Computed values

## the reaction CHC(CF3)(O)O* → CHC(CF3)O* + O* on Ir(100)
rev-vdW-DF2 results
remark: the barrier may be too low, as DFT didn't follow the whole path
d(C–O) at the transition state for the bond being cleaved: 2.04 Å
imaginary frequency of the transition state (magnitude, rigid slab): 148 1/cm
net Bader charge of the adsorbate at the transition state: -1.12 e
ZPE difference between transition state and initial state: -0.03 eV

## dissociation of adsorbed HCOOH into adsorbed HCO and adsorbed OH on Ru(0001) bearing 1.3 1,3-cyclohexadiene molecules per nm², 1.59 nm² cell, chd: 1,3-cyclohexadiene
rev-vdW-DF2 results
remark: the search may have missed a lower arrangement of the layer
d(C–O) at the transition state for the bond being cleaved: 1.94 Å
imaginary frequency of the transition state (magnitude, rigid slab): 276 1/cm
net Bader charge of the adsorbate at the transition state: -0.80 e
ZPE difference between transition state and initial state: -0.05 eV

## the reaction OC(O)CHC(O)O* → OC(O)CHCO* + O* on Pt(111)
rev-vdW-DF2 results
d(C–O) at the transition state for the bond being cleaved: 1.92 Å
imaginary frequency of the transition state (magnitude, rigid slab): 259 1/cm
net Bader charge of the adsorbate at the transition state: -1.01 e
ZPE difference between transition state and initial state: -0.07 eV

## CH3OH* dissociation to CH3* + OH* on Rh(211) with 1.7 acac/nm² preadsorbed, 1.78 nm² cell, acac: acetylacetonate
rev-vdW-DF2 results
d(C–O) at the transition state for the bond being cleaved: 1.89 Å
imaginary frequency of the transition state (magnitude, rigid slab): 533 1/cm
net Bader charge of the adsorbate at the transition state: -0.12 e
ZPE difference between transition state and initial state: -0.13 eV